Computed values

- a parallel bilayer of MoSe2 in AbA BcB stacking, under a vertical pressure of 8 GPa, sites lettered from the bottom, anions in capitals: rev-vdW-DF2 (remark: not checked against measurements; sensitive to the choice of valence shells) interlayer distance between facing atomic planes 2.645 Å
- WSSe/MoSe2 van der Waals bilayer (AbA BcB, upper layer ordered Se-W-S from the interface), stacking sequence read from the bottom up, capital letters denote anions, lattice-matched by strain: rev-vdW-DF2 (remark: not checked against measurements; sensitive to the choice of valence shells) interlayer distance between facing atomic planes 3.203 Å
- 0°-aligned ZrSe2 van der Waals bilayer with no lateral offset (AbC AbC), stacking written from the bottom layer up, anion sites capitalized: LDA (remark: not checked against measurements; rough, as the gap is nearly or fully closed) interlayer distance between facing atomic planes 2.800 Å, interlayer shear mode of rigid layers 20.5 cm-1, interlayer breathing frequency ω_LB in the rigid-layer model 39.1 cm-1
- untwisted double-layer WS2 with staggered AbA BcB stacking order, compressive normal stress of 1 GPa across the layers, letters run bottom to top, capital letters denote anions: optB86b-vdW (remark: not checked against measurements; sensitive to the choice of valence shells) interlayer distance between facing atomic planes 2.953 Å
- untwisted double-layer MoS2 with staggered AbA BcB stacking order, compressive normal stress of 1 GPa across the layers, letters run bottom to top, capital letters denote anions: LDA (remark: not checked against measurements) interlayer distance between facing atomic planes 2.786 Å, ΔV (top vacuum − bottom vacuum) -101.4 mV, interlayer shear mode of rigid layers 30.0 cm-1, interlayer breathing frequency ω_LB in the rigid-layer model 45.3 cm-1, ΔE_VB at K (two highest valence bands) 114 meV, mean on-site electrostatic potential of the top layer with respect to that of the bottom layer -98.0 mV
- parallel bilayer of HfS2 on H-MoTe2 in AbA BcA stacking, stacking sequence read from the bottom up, capital letters denote anions, lattice-matched by strain: optB86b-vdW (remark: not checked against measurements; rough, as the gap is nearly or fully closed; sensitive to the choice of valence shells) interlayer distance between facing atomic planes 3.166 Å
- parallel bilayer of GaSe-type AlS on H-MoTe2 in AbA BccB stacking, stacking sequence read from the bottom up, capital letters denote anions, lattice-matched by strain: rev-vdW-DF2 (remark: not checked against measurements; sensitive to the choice of valence shells) interlayer distance between facing atomic planes 3.329 Å
- AbbA BccB-stacked parallel InSe bilayer, compressive normal stress of 0.5 GPa across the layers, letters run bottom to top, capital letters denote anions: r²SCAN+rVV10 (remark: not checked against measurements) interlayer distance between facing atomic planes 3.026 Å, ΔV (top vacuum − bottom vacuum) -2.4 mV, interlayer shear mode of rigid layers 14.4 cm-1, interlayer breathing frequency ω_LB in the rigid-layer model 26.1 cm-1, mean on-site electrostatic potential of the top layer with respect to that of the bottom layer -3.0 mV, 2D electron density lost by the bottom layer to the top layer 0.42 ×10¹² cm⁻²
- bilayer of MoSSe (S-Mo-Se from the bottom) in AbA BaB stacking, stacking written from the bottom layer up, anion sites capitalized: r²SCAN+rVV10 interlayer distance between facing atomic planes 3.188 Å, interlayer shear mode of rigid layers 18.7 cm-1, interlayer breathing frequency ω_LB in the rigid-layer model 33.3 cm-1
- a parallel bilayer of HfS2 in AbC AbC stacking, sites lettered from the bottom, anions in capitals: LDA (remark: not checked against measurements) interlayer distance between facing atomic planes 2.792 Å, interlayer shear mode of rigid layers 18.4 cm-1, interlayer breathing frequency ω_LB in the rigid-layer model 35.6 cm-1
- AbA BcB stacking state of parallel-aligned bilayer H-MoTe2, stacking written from the bottom layer up, anion sites capitalized: rev-vdW-DF2 (remark: not checked against measurements; sensitive to the choice of valence shells) interlayer distance between facing atomic planes 3.439 Å
- 0°-aligned SnSe2 van der Waals bilayer with no lateral offset (AbC AbC), stacking written from the bottom layer up, anion sites capitalized: r²SCAN+rVV10 interlayer distance between facing atomic planes 3.104 Å, interlayer shear mode of rigid layers 16.4 cm-1, interlayer breathing frequency ω_LB in the rigid-layer model 25.8 cm-1
- untwisted double-layer WSe2 with staggered AbA BcB stacking order, biaxial strain of -4%, stacking sequence read from the bottom up, capital letters denote anions: LDA (remark: not checked against measurements) interlayer distance between facing atomic planes 3.158 Å, ΔV (top vacuum − bottom vacuum) -45.5 mV, interlayer shear mode of rigid layers 15.3 cm-1, interlayer breathing frequency ω_LB in the rigid-layer model 24.3 cm-1, ΔE_VB at K (two highest valence bands) 54 meV, mean on-site electrostatic potential of the top layer with respect to that of the bottom layer -41.4 mV
- an antiparallel bilayer of PtSe2 on GaSe in AbbA BaC stacking, sites lettered from the bottom, anions in capitals, strained to a common lattice: LDA (remark: not checked against measurements) interlayer distance between facing atomic planes 3.023 Å, ΔV (top vacuum − bottom vacuum) -136.5 mV, interlayer shear mode of rigid layers 13.4 cm-1, interlayer breathing frequency ω_LB in the rigid-layer model 27.0 cm-1
- anti-aligned ZrS2-on-GaSe bilayer in the AbbA BaC registry, stacking sequence read from the bottom up, capital letters denote anions, lattice-matched by strain: optB86b-vdW (remark: not checked against measurements; sensitive to the choice of valence shells) interlayer distance between facing atomic planes 3.141 Å
- antiparallel bilayer PtSe2 with AbC AcB stacking, biaxial strain of +4%, stacking sequence read from the bottom up, capital letters denote anions: optB86b-vdW (remark: not checked against measurements; sensitive to the choice of valence shells) interlayer distance between facing atomic planes 2.679 Å